Computed values

- ordered PbS0.5Se0.5(11-20) slab (R-3m), 4.2 Å thick: WC ionization potential (IP) 4.69 eV
- CoNiSi4(11-20) slab (R-3m), 5.7 Å thick: GGA-PBE (remark: doubtful) N(E) within ~0.2 eV of EF 0.587 states/eV per atom
- MnP-type nickel monosilicide(100) slab, 7.6 Å thick: SevenNet-0 (machine-learned potential) surface energy γ 1.71 J m⁻²
- Ni2Cu3(10-11) slab (R-3m), 4.3 Å thick: r²SCAN electron work function 4.74 eV
- Zn3CdSe2STe (Pmm2): r²SCAN energy of mixing ΔE_mix (reference states: Cd4Se2STe and Zn4Se2STe, both in space group Pmm2) -0.218 meV atom⁻¹
- Ru3Ni (Cmc21), (110) surface, 9.0 Å film: r²SCAN (remark: doubtful: it includes the strain energy of another functional's geometry) surface energy γ 3.24 J m⁻²
- hcp Co (P63/mmc), (0001) surface, 6.0 Å film: GGA-PBE magnetic moment 1.73 μB per atom
- InGaAlP3(11-20) slab (P3m1), 8.0 Å thick: GGA-PBE electron affinity 4.05 eV